{"formula": "orthorhombic CdPb2ZnO4", "sg": "Imm2", "case": "at p = 5 GPa", "xc": "DFT (PBEsol)", "remark": "doubtful", "reciprocal of the direction-averaged inverse hole effective mass [m₀]": 0.630}
{"formula": "trigonal Ga3B3As4Sb2", "sg": "P3m1", "case": "(0001)-plane biaxial strain: -1.2%", "xc": "GAM", "energy difference ΔE with respect to the unstrained lattice [meV per atom]": 3.043, "mean in-plane stress σ∥ (positive = tensile) [GPa]": -1.802}
{"formula": "trigonal Ca2AsI", "sg": "P3m1", "case": "+1.12% shear deformation between [0001] and [1-100]", "xc": "r²SCAN+SOC", "remark": "doubtful", "reciprocal of the direction-averaged inverse hole effective mass [m₀]": 1.058}
{"formula": "orthorhombic Pd2Rh2Cu", "sg": "Cmcm", "xc": "SevenNet-0 (machine-learned potential)", "B0 [GPa]": 190}